Computed values

At the PBEsol ΔSCF on r2SCAN+rVV10 geometries level, a C atom (in C2H6Al; bonded to 2 H, C and Al) of the adsorbed product of the step O-AlEt2* → O-AlHEt* + CH2=CH2 (earlier: AlEt3 monomer binds at O-H and loses Et as C2H6) on α-cristobalite SiO2 (101) with silanol number α_OH = 4.9 nm⁻² (single silanols) (adsorbed at an areal density of 0.61/nm²) (remark: its lab check passed, but had no case like this; the product may have lower forms) shows a C 1s binding energy (referenced to the vacuum level of the adsorbate-free surface, calibrated to one measured line) of 288.99 eV.